{"formula": "amorphous SiOCN network in which 11% of the atoms are hydrogen (simulation cell Si40O40N18C10H14)", "case": "reaction Si-N + HBr → Si-Br + H-N of one molecule with one Si-N bond, lowest obtained in a survey of bonds of the same type", "xc": "r2SCAN+rVV10", "remark": "barely checked against measurements; the glass is a bond-switching model; probably about 0.2 eV too low, to judge by coupled cluster on molecules; the attacked bond doesn't fully break", "transition-state energy (relative to the free gas and the empty glass) [eV]": 0.05}